Task: estimate the r2SCAN+D3(BJ) result for AuGaSSe [P3m1, No. 156].
Answer: lowest zone-centre optic mode frequency (negative when imaginary) 35.71 cm^-1

Q: What does PET-OMat-S (machine-learned potential) give for Zr3Ni2Si3Ge [Cm, No. 8]?
A: The lowest zone-centre optic mode frequency (negative when imaginary) is 91.88 cm^-1.

Task: estimate the PET-OMat-S+D3(BJ) (machine-learned potential) result for NaBaHgSb [F-43m, No. 216].
Answer: lowest zone-centre optic mode frequency (negative when imaginary) 55.65 cm^-1

Q: What does PBEsol give for RuCoAg2Al6 [P3m1, No. 156]?
A: The lowest zone-centre optic mode frequency (negative when imaginary) is 79.44 cm^-1.

Task: estimate the PET-MAD-S 1.6 (machine-learned potential) result for CdGaAlSe3Te [P1].
Answer: lowest zone-centre optic mode frequency (negative when imaginary) 59.66 cm^-1

Q: What does MACE-MPA-0 (machine-learned potential) give for HfFeRhAl [F-43m, No. 216]?
A: The lowest zone-centre optic mode frequency (negative when imaginary) is 166.1 cm^-1.

Task: estimate the PBEsol result for CsRbBr2F4 [R-3m, No. 166].
Answer: lowest zone-centre optic mode frequency (negative when imaginary) 43.41 cm^-1

Task: estimate the PET-OMat-S (machine-learned potential) result for Ag7Au2 [I4/mmm].
Answer: lowest zone-centre optic mode frequency (negative when imaginary) 27.89 cm^-1

Q: What does PBEsol give for W6Ru7 [R-3m, No. 166]?
A: The lowest zone-centre optic mode frequency (negative when imaginary) is -78.87 cm^-1.

Task: estimate the MACE-MPA-0 (machine-learned potential) result for NaAg3HfTe4 [P-43m, No. 215].
Answer: lowest zone-centre optic mode frequency (negative when imaginary) 25.37 cm^-1

Q: What does PBEsol give for Ca3Ag2In [P4/mmm, No. 123]?
A: The lowest zone-centre optic mode frequency (negative when imaginary) is 63.45 cm^-1.

Task: estimate the PET-MAD-S 1.6 (machine-learned potential) result for Al5N3PAs [R3m, No. 160].
Answer: lowest zone-centre optic mode frequency (negative when imaginary) 53.10 cm^-1